Simulation summary

tungsten molybdenum telluride (WMoTe4) (space group P-6m2), +3% biaxial strain in the (0001) plane | rev-vdW-DF2 (remark: doubtful) | hole mass (harmonic mean over directions) 1.096 m_e | energy relative to the unstrained cell 20.20 meV/atom
Ge3ZrHf2O9 (space group P4/mmm) | GGA-PBE (remark: doubtful) | mean electron effective mass 0.28 m_e
tantalum nitride (Ta3N5) (space group Imm2), +1.5% biaxial strain in the (001) plane | GGA-PBEsol | mean electron effective mass 0.42 m_e
hafnium titanium oxide (HfTiO4) (space group Pnc2), +2.4% biaxial strain in the (001) plane, other dimensions held | GGA-PBE | hole mass (harmonic mean over directions) 1.506 m_e | energy relative to the unstrained cell 17.65 meV/atom | mean in-plane stress, positive in tension 10.13 GPa